formula, symmetry, case, functional, remark, result, lab value
Nb2Co5NiAl4, I4/mmm, -, rev-vdW-DF2, -, DOS within ~0.4 eV of EF 0.585 states/eV per atom, -
Cd6STeSe4, C2/m, -, revTPSS, -, DOS within ~0.4 eV of EF 0.313 states/eV per atom, -
Fe6In2SnPb3, Imm2, -, HSE12, not the ground state, DOS within ~0.4 eV of EF 0.313 states/eV per atom; spin polarization around the Fermi energy -14.98 %; largest atomic spin magnetic moment 3.068 μ_B, -
MnPt, P4/mmm, -, DFT-PBEsol, -, DOS within ~0.4 eV of EF 0.612 states/eV per atom; largest atomic spin magnetic moment 3.449 μ_B, "ordered moment 4.3 μB (for Mn, neutron diffraction)"
Pd9AlSn2, P4/mmm, -, N12, -, DOS within ~0.4 eV of EF 0.602 states/eV per atom, -
CoNi7B4, Amm2, -1% strain applied along the [001] axis, SOGGA, -, DOS within ~0.4 eV of EF 0.702 states/eV per atom; spin polarization around the Fermi energy -7.82 %; largest atomic spin magnetic moment 0.552 μ_B, -
Zr3Bi2Sb, Cmcm, -, DFT (LDA), -, DOS within ~0.4 eV of EF 0.641 states/eV per atom, -
Ta4W3Ru, Fmmm, -, DFT-PBEsol, -, DOS within ~0.4 eV of EF 0.491 states/eV per atom; relative energy vs. Pmmm ordering -0.597 meV/atom, -
Hf7Co6, R-3m, -, DFT-PBEsol, -, DOS within ~0.4 eV of EF 0.966 states/eV per atom, -
ZnPbHg6Te8, Pm, -, DFT-r2SCAN, -, DOS within ~0.4 eV of EF 0.101 states/eV per atom, -
FeRh2Al, P4/mmm, FM configuration, GAM, -, DOS within ~0.4 eV of EF 0.689 states/eV per atom; spin polarization around the Fermi energy -64.93 %; largest atomic spin magnetic moment 3.339 μ_B, -
Cd2SnGeAs4, Ama2, -, DFT-PBEsol, -, DOS within ~0.4 eV of EF 0.212 states/eV per atom, -
Ir3RuO8, Immm, "+3% [100] uniaxial strain, lateral dimensions fixed", DFT-HSE06, -, DOS within ~0.4 eV of EF 0.347 states/eV per atom; strain-induced change in total energy 19.18 meV/atom; stress along the uniaxial loading direction (positive for tension) 19.36 GPa, -
Ir5Al6, Immm, -, DFT-PBEsol, -, DOS within ~0.4 eV of EF 0.260 states/eV per atom; Voigt–Reuss–Hill shear modulus 110.7 GPa; E_Hill 282.9 GPa; Hill-averaged Poisson ratio 0.277; longitudinal sound velocity vl (polycrystalline) 5.487 km/s; polycrystalline transverse sound velocity 3.045 km/s, -
NbMn8Ru3, P3m1, -, r2SCAN-L, -, DOS within ~0.4 eV of EF 1.143 states/eV per atom, -
Cd6SSeTe4, P-3m1, -, DFT-PBEsol, -, DOS within ~0.4 eV of EF 0.309 states/eV per atom, -